Calculated properties

DFT-LDA run on Cr3Co2GeN (space group Fd-3m) (remark: the magnetic order is undecided) finished: maximum local magnetic moment = 0.45 Bohr magnetons, magnetization = 0.00 T, abs(P(EF)) = 0.0 %, energetic preference for ferromagnetism over the lowest-lying alternative ordering = -3 meV per magnetic atom
r²SCAN run on LuAcS₃ (space group #63) finished: net spin moment = 0.00 μB per atom
r2SCAN+rVV10 run on ordered CsI₀.₅Br₂.₅ (space group #166) finished: net spin moment = 0.00 μB per atom
optB88-vdW run on TlHgS₂ (space group #23) finished: atomic volume = 28.1 Å3/atom
r2SCAN+U run on iron dioxide (space group #61) finished: G = 75.1 GPa, elastic modulus = 199 GPa
r²SCAN run on Ba₃Au (space group #194) finished: atomic volume = 55.0 Å3/atom
r2SCAN+rVV10 run on SrBeI₄ (space group #125) finished: atomic volume = 36.8 Å3/atom
r2SCAN+U run on LiFeO(SO₄) (space group #62) finished: atomic volume = 10.7 Å3/atom